First-principles data

adsorbed cyclo-C(CHCH$_{2}$)CCHCHCH on the (10-15) surface of ruthenium | RPBE//rev-vdW-DF2 (remark: the same calculation in rev-vdW-DF2 missed its lab check) | formation energy ΔE$_{f}$ with respect to gaseous CH$_{4}$ and H$_{2}$ 7.94 eV